{"compound": "monoclinic zirconia", "system": "Nb-Y pair (Nb_Zr–Y_Zr), charge +1, spin 1/2, about C1 symmetry, nucleus: Zr with 7 O at 2.03 to 2.34 Å, 2.17 Å from the atom with the most spin", "method": "DD-PBE0 on HSE06 geometries", "remark": "the isotropic part lacks core polarization", "axial hyperfine parameter b of ⁹¹Zr (defined by A∥ = a + 2b) [MHz]": 0.58}
{"compound": "amorphous In-Ga-Zn oxide (In:Ga:Zn = 2:3:1)", "system": "Ga atom (neighbours O at 1.80, 1.85, 1.88 and 1.90 Å; nearest metal Ga at 3.18 Å), defect-free, quenched sample 5", "method": "HSE06 ΔSCF on r2SCAN geometries", "remark": "not checked against measurements; a learned potential made the glass", "Ga 2p XPS binding energy shift vs. the mean over Ga atoms in the defect-free film [eV]": -0.18}
{"compound": "baddeleyite-type hafnium oxide", "system": "Ir interstitial (Ir_i), charge 0, spin 1/2, about C1 symmetry, nucleus: O with 3 Hf at 2.13 to 2.22 Å and 1 Ir at 2.15 Å, 2.15 Å from the atom with the most spin", "method": "r2SCAN on HSE06 geometries", "remark": "this charge is never the stable one; in a test radical the isotropic part was over 25% off the all-electron value", "¹⁷O A_iso [MHz]": -54.5, "¹⁷O anisotropic HFCC A_aniso (A∥ = A_iso + 2A_aniso) [MHz]": -22.6}
{"compound": "monoclinic HfO2(001) slab supported on non-crystalline SiO2", "system": "O atom (bonded to 1 N at 1.36 Å and 2 Hf at 2.12 to 2.25 Å; bonded to the added N; 0.9 Å into the monoclinic HfO2 from the interface) at an O vacancy with added N (charge +2; spin moment 1 μB; 0.3 Å into the amorphous SiO2 from the interface) in a stack", "method": "DFT-HSE06", "remark": "one small model of the interface; includes a wider rearrangement of the stack; atoms move off their sites", "q_O (IAO, ground state) [e]": -0.40}
{"compound": "substrate-free Hf0.5Zr0.5O2 film with a thickness of 6 cation layers, cut parallel to the (001) plane of the polar Pca21 crystal", "system": "c as polar axis, alternating Hf and Zr planes, 1×2 cell, positive face terminated by 2 OH⁻ and negative face by 2 H⁺, 1 Ba for Hf with 1 O vacancy per cell of 53 Å², dopants in the outermost cation layer on the positive side", "method": "r2SCAN on r2SCAN+rVV10 geometries", "remark": "not checked against measurements; includes a lasting rearrangement of the host; sensitive to the arrangement of H", "dopant-induced shift in the vacuum-level step ΔE_vac (P+ surface minus P− surface) [eV]": 0.24}
{"compound": "α-cristobalite SiO2(101) with 4.9 Q3 silanols (single Si-OH) per nm²", "system": "reaction O-Cu(dmap)* + H2 → O-CuH* + Hdmap (co-reactant's ligand exchange; following O-H* + Cu(dmap)2 → O-Cu(dmap)* + Hdmap; the grafted Cu is bonded to one O and one OH of the surface; dmap = 1-dimethylamino-2-propoxo), 1.63 nm² supercell", "method": "transition-state theory on ωB97M-V//r2SCAN+rVV10", "remark": "r2SCAN+rVV10 missed its lab check on barriers; the products lie above the transition state; the reference surface relaxed to a lower form", "log10 of the rate in s⁻¹ per unoccupied site for gas-phase reactant at 1 Torr crossing the barrier at 100 °C": -12.8, "log10 of the rate in s⁻¹ per unoccupied site for gas-phase reactant at 1 Torr crossing the barrier at 200 °C": -9.2, "log10 of the rate in s⁻¹ per unoccupied site for gas-phase reactant at 1 Torr crossing the barrier at 300 °C": -6.9, "log10 of the rate in s⁻¹ per unoccupied site for gas-phase reactant at 1 Torr crossing the barrier at 400 °C": -5.2}
{"compound": "Ga-Zn-O in the amorphous phase (Ga:Zn at. ratio 2:1)", "system": "O atom (bonded to 2 Ga and 1 Zn at 1.81 to 1.91 Å), sample 7, generated by quenching, no defect introduced", "method": "DFT-r2SCAN", "remark": "such values missed their lab check; a learned potential made the glass", "oxygen-17 quadrupolar coupling C_Q [MHz]": 5.42, "EFG asymmetry parameter η": 0.67}
{"compound": "interstitial H near the interface of nitrided SiO2 on Si(110)", "system": "amorphous SiO2 layer, 5.1 Å away from interface 2, bonded to 1 oxygen when the charge is +1 and to 1 silicon when it is -1", "method": "DFT-HSE06", "remark": "one site in one model", "net spin moment of the cell at charge 0 [Bohr magnetons]": 1, "net atomic charge on the H atom from IAO population analysis, charge state 0 [e]": 0.01, "max. Hirshfeld spin per atom (H, q = 0) [Bohr magnetons]": 0.84}